Simulation summary

orthorhombic W5MoN6 (Pmm2); LAK; density of states N(E) averaged over approximately EF ± 0.4 eV 0.467 states/eV per atom
hexagonal Sn3As4 (P63/m); DFT-PBE; density of states N(E) averaged over approximately EF ± 0.4 eV 0.294 states/eV per atom
rhombohedral ordered Si3.5Ge1.5C2 (R3m), under 1.5 GPa pressure; PBE+D2; density of states N(E) averaged over approximately EF ± 0.4 eV 0.238 states/eV per atom
trigonal B2NP (P3m1); PBE+D3(BJ); density of states N(E) averaged over approximately EF ± 0.4 eV 0.222 states/eV per atom
orthorhombic Fe2PtNi5 (Pmm2), +2% strain applied along the [001] axis; DFT-PBEsol; density of states N(E) averaged over approximately EF ± 0.4 eV 0.910 states/eV per atom; degree of spin polarisation around EF -54.83 %; maximum atom-resolved spin moment 2.915 μB; E(ε) − E(0) 2.541 meV/atom; uniaxial tensile stress (negative in compression) 3.659 GPa
tetragonal LuB4 (P4/mbm), with the lattice vectors of YB4; DFT-r2SCAN; density of states N(E) averaged over approximately EF ± 0.4 eV 0.103 states/eV per atom
hexagonal MoP (P63/mmc), starting from the P63/mmc structure; PW91; density of states N(E) averaged over approximately EF ± 0.4 eV 0.415 states/eV per atom
CoAl (R-3m), spins alternating (0001) planes; DFT-PBEsol; density of states N(E) averaged over approximately EF ± 0.4 eV 0.893 states/eV per atom; maximum atom-resolved spin moment 0.679 μB; E − E(FM start) -6.06 meV per Co atom